r²SCAN predicts that As2 Ca3 Mg1 N6 in P1 has an avg. distance from Ca to its 4 NNs of 2.396 Å.
r²SCAN predicts that Ca2 Mg1 Te3 in Cmcm has an avg. distance from Ca to its 4 NNs of 3.119 Å.